Q: What does DFT-PBE give for ZnGaAlO4 in R3m (-3% [11-20] uniaxial strain)?
A: The strain averaged over the two transverse directions is 1.203 %.

Q: What does PBE+D3(BJ) give for InNaBr4 in P3m1 (-0.5% [11-20] uniaxial strain)?
A: The strain averaged over the two transverse directions is 0.182 %.

Q: What does DFT-PBEsol give for CdSnP2 in R3m (+0.75% uniaxial strain along [0001])?
A: The strain averaged over the two transverse directions is -0.170 %.

Q: What does DFT-PBEsol give for Ge3Si11 in R3m (-0.5% [0001] uniaxial strain)?
A: The strain averaged over the two transverse directions is 0.092 %.

Q: What does DFT-PBE give for Sn2Si5C2Ge5 in R3m (+2% [0001] uniaxial strain)?
A: The strain averaged over the two transverse directions is -0.362 %.

Task: estimate the DFT-PBE result for Pb2SSe in R-3m (-1.5% [1-100] uniaxial strain).
Answer: strain averaged over the two transverse directions 0.468 %

Q: What does DFT-PBE give for Cs2AgGaCl6 in P-3m1 (+0.8% uniaxial strain along [0001])?
A: The strain averaged over the two transverse directions is -0.027 %.

Task: estimate the DFT-PBE result for WTaTe8 in P422 (-1% [001] uniaxial strain).
Answer: strain averaged over the two transverse directions 0.128 %